compound  space group  system  theory  remark  result
rhombohedral NaBiZr2O6  R3, no. 146  point defect S_O (4-fold site), 1 out of 18  r²SCAN  -  substitutional energy 2.9 eV
monoclinic YSc2InN4  C2/m, no. 12  -  GGA-PBEsol  -  computed band gap 0.9 eV
tetragonal Zr2TiGe2  P4/mbm, no. 127  -  PBEsol+DMFT  -  largest local d moment surviving at long times in the paramagnet 0.454 μB; largest instantaneous d-electron local moment 1.673 μB
Mn2Zr3S8  C2/m  -  HSE06  -  formation energy -1.5 eV per atom
monoclinic Fe4Pt4Pd2MnNi5  P2/m, no. 10  -  PET-OMat-S (machine-learned potential)  -  aggregate shear-wave velocity V_S 2.634 km s⁻¹; Debye temperature from elastic constants 369.7 K
tetragonal SrRhPF  P4/nmm, no. 129  -  r2SCAN+SOC  -  DOS within ~0.4 eV of E_F 0.425 states/eV per atom
tetragonal Na3BrI2  I4/mmm, no. 139  -  GGA-PBEsol  -  compression modulus 18 GPa
tetragonal Zr2N2O  I4/mmm, no. 139  (100) surface plane, 8.0 Å thick layer  SevenNet-l3i5 (machine-learned potential)  -  surface energy σ 0.9 J/m^2
monoclinic NbW3Mo6  P2_1/m, no. 11  -  GGA-PBEsol  -  DOS within ~0.4 eV of E_F 0.532 states/eV per atom
TiSn2S6  -  vanadium substitutional on Sn in a sheet, V doping level: 12.5%  N12-SX  doubtful  computed maximum bandgap in the neighbourhood of the Fermi energy 1.316 eV
tetragonal V3Fe2  P4/mmm, no. 123  (101) surface plane, 11.2 Å thick layer  r²SCAN  doubtful  work function 4.0 eV
monoclinic Co3RhPt2Al8  Cm, no. 8  -  GGA-PBEsol  -  atomic volume 14 Å³ per atom
Ge4SSe3  P21  I substituting for Se (site 1 of 3), 1 in 12  LDA  doubtful: it includes the strain energy of another functional's geometry  substitutional energy 0.4 eV
trigonal SnSiGe2  P3m1, no. 156  point defect V_Ge^{×} (next to 3 Ge and 1 Sn), 32-atom host supercell  PBEsol+D3(BJ)  -  DOS within ~0.4 eV of E_F 0.221 states/eV per atom
TaSi  P213  -  LDA (VWN)  -  DOS within ~0.2 eV of E_F 0.342 states/eV per atom
tetragonal Ca2Cu3NiAs4  P-4m2, no. 115  -  r²SCAN  -  cell length a 4.165 Å; c-axis lattice parameter 9.943 Å
Hf2TiCu4Si4  Immm  -  SOGGA11  doubtful: it includes the strain energy of another functional's geometry  energy of mixing ΔE_mix (reference states: Hf3Cu4Si4 and Ti3Cu4Si4, both in space group Immm) 9.925 meV atom⁻¹
orthorhombic Zr3AlSe  Cmcm, no. 63  -  optPBE-vdW  -  atomic volume 22 Å³ per atom
orthorhombic In2AlGa5Sb2As6  Fmm2, no. 42  -  mBEEF  -  average electron effective mass 0.03 m_e
tetragonal SrAu2ZnSn  I-4m2, no. 119  (100) surface plane, 8.8 Å thick layer  LDA  -  work function 3.7 eV
monoclinic BiSb5SeTe8  Cm, no. 8  two-dimensional (2D) nanosheet, 1L  LDA  doubtful  ionization potential (IP) 5.2 eV
tetragonal YRuSi  P4/nmm, no. 129  (100) surface plane, 6.2 Å thick layer  HISS  -  computed band gap 0.0 eV
tetragonal Ba2IrO4  I4/mmm, no. 139  point defect V_Ir^{×}, 35-atom supercell, elemental reference states  mBEEF  doubtful: it includes the strain energy of another functional's geometry  defect formation energy -0.1 eV
orthorhombic Mg2Cd4SeTe5  Pmm2, no. 25  point defect V_Cd^{×} (site 3 of 4), 24-atom host supercell  r²SCAN  -  average displacement of first-nearest-neighbor atoms away from the defect site -0.110 Å; maximum host-atom displacement 0.175 Å
orthorhombic Sr4GaSi3  Pmm2, no. 25  point defect Al_Ga, 1 out of 4  r²SCAN  doubtful: the average over energy may be far from the value at the Fermi level itself, and can even change the other way  DOS within ~0.4 eV of E_F 0.328 states/eV per atom
rhombohedral Hg2Zn3Se4Te  R3m, no. 160  (010) surface plane, 8.4 Å thick layer  GGA-PBEsol  -  ionization potential (IP) 5.4 eV
Ba2Mg6SiGe2  Amm2  -  SCAN+rVV10  -  DOS within ~0.4 eV of E_F 0.353 states/eV per atom
trigonal TlCdSbBr6  P312, no. 149  -  HLE16  -  average high-frequency dielectric constant 3.368; isotropically averaged refractive index n(λ → ∞) 1.835
monoclinic HfNiSiGe  Pm, no. 6  -  GGA-PBEsol  -  atomic volume 15 Å³ per atom
orthorhombic EuCa2Pb4  Immm, no. 71  -  GGA-PBEsol  -  DOS within ~0.4 eV of E_F 1.208 states/eV per atom; spin polarization near the Fermi level 58.47 %; maximum atom-resolved spin moment 6.934 μB
monoclinic La2ScTiO6  P2_1/c, no. 14  -  HSE06  -  atomic volume 13 Å³ per atom
Ir3Sn4  -  film with its surfaces parallel to the (10-11) planes, roughly 7 Å in thickness, outermost Sn sites occupied by Pb  r²SCAN  -  work function 4.0 eV